Within r2SCAN, SrMg2Sb2O8 (P-3) is found to have an elastic constant C33 of 99.09 GPa, an elastic constant C44 of 12.86 GPa, a Poisson's ratio (Hill average) of 0.378, a longitudinal speed of sound in a polycrystal of 5.071 km/s, a transverse speed of sound in a polycrystal of 2.250 km/s and an elastic Debye temperature of 292.6 K. gamma-germanium monoselenide was studied in BEEF-vdW (remark: doubtful: it relaxed to a cell whose proportions differ from the given one's by over 8%), where its elastic constant C33 equals 14.14 GPa, its elastic constant C44 equals 3.62 GPa and its Poisson's ratio (Hill average) equals 0.258.